{"compound": "reaction Mo(CH2CHCH2)Cp(CO)2* + O* → MoCp(CO)2* + CH2CH(CH2)O* on Mo(321)", "method": "harmonic transition-state theory on rev-vdW-DF2", "remark": "this method missed its lab check on barriers; the barrier may be far too high, as the path may not begin at the reactant's lowest pose; only an estimate, as no saddle converged", "log10 of the forward rate constant in s⁻¹ at 200 °C, per site at unit coverages": -23.0, "log10 of the forward rate constant in s⁻¹ at 300 °C, per site at unit coverages": -16.6, "log10 of the forward rate constant in s⁻¹ at 400 °C, per site at unit coverages": -12.1, "log10 of the site-normalized backward rate constant in s⁻¹ at unit coverages, 300 °C": -11.4}
{"compound": "loss of one H atom from adsorbed BHBr to the W(110) surface, leaving BBr* and H*", "method": "harmonic transition-state theory on rev-vdW-DF2", "remark": "this method missed its lab check on barriers", "log10 of the forward rate constant in s⁻¹ at 200 °C": 10.4, "log10 of the forward rate constant in s⁻¹ at 300 °C": 10.9, "log10 of the forward rate constant in s⁻¹ at 400 °C": 11.2, "log10 of the site-normalized backward rate constant in s⁻¹ at unit coverages, 300 °C": 9.4}
{"compound": "loss of one H atom from adsorbed CH3C(CH)C(CH)CH3 to the Ru(10-11) surface, leaving CH3C(C)C(CH)CH3* and H*", "method": "harmonic transition-state theory on RPBE//rev-vdW-DF2", "log10 of the forward rate constant in s⁻¹ at 200 °C": 11.0, "log10 of the forward rate constant in s⁻¹ at 300 °C": 11.4, "log10 of the forward rate constant in s⁻¹ at 400 °C": 11.7, "log10 of the site-normalized backward rate constant in s⁻¹ at unit coverages, 300 °C": 4.7}
{"compound": "surface reaction CH3C(CH2)N_ads → CH2C(CH2)N_ads + H_ads on NiSi(111), Ni/Si termination", "method": "harmonic transition-state theory on rev-vdW-DF2", "remark": "this method missed its lab check on barriers", "log10 of the forward rate constant in s⁻¹ at 200 °C": 2.4, "log10 of the forward rate constant in s⁻¹ at 300 °C": 4.2, "log10 of the forward rate constant in s⁻¹ at 400 °C": 5.4}
{"compound": "loss of one H atom from adsorbed CH2CCHC to the Co(0001) surface, leaving CHCCHC* and H*", "method": "harmonic transition-state theory on RPBE//rev-vdW-DF2", "log10 of the forward rate constant in s⁻¹ at 200 °C": 8.5, "log10 of the forward rate constant in s⁻¹ at 300 °C": 9.3, "log10 of the forward rate constant in s⁻¹ at 400 °C": 9.9, "log10 of the site-normalized backward rate constant in s⁻¹ at unit coverages, 300 °C": 5.7}
{"compound": "splitting of chemisorbed SiHF3 into adsorbed SiF3 and a hydrogen adatom on Si-terminated C54-type TiSi2(111)", "method": "harmonic transition-state theory on rev-vdW-DF2", "remark": "this method missed its lab check on barriers; a pose with a barely broken bond is lower; DFT didn't follow the whole path", "log10 of the forward rate constant in s⁻¹ at 200 °C": 9.1, "log10 of the forward rate constant in s⁻¹ at 300 °C": 9.4, "log10 of the forward rate constant in s⁻¹ at 400 °C": 9.6}
{"compound": "Si2H6* + F* → SiH3SiH2* + HF* on Ru/Si-terminated CsCl-type RuSi(110)", "method": "harmonic transition-state theory on RPBE//rev-vdW-DF2", "remark": "an adsorbate has partly split", "log10 of the forward rate constant in s⁻¹ at 200 °C, per site at unit coverages": -1.8, "log10 of the forward rate constant in s⁻¹ at 300 °C, per site at unit coverages": 0.9, "log10 of the forward rate constant in s⁻¹ at 400 °C, per site at unit coverages": 2.7}
{"compound": "loss of one O atom from adsorbed CF3C(O)CO to the Rh(211) surface, leaving CC(CF3)O* and O*", "method": "harmonic transition-state theory on rev-vdW-DF2", "remark": "this method missed its lab check on barriers", "log10 of the forward rate constant in s⁻¹ at 200 °C": 5.6, "log10 of the forward rate constant in s⁻¹ at 300 °C": 6.8, "log10 of the forward rate constant in s⁻¹ at 400 °C": 7.7, "log10 of the site-normalized backward rate constant in s⁻¹ at unit coverages, 300 °C": 2.2}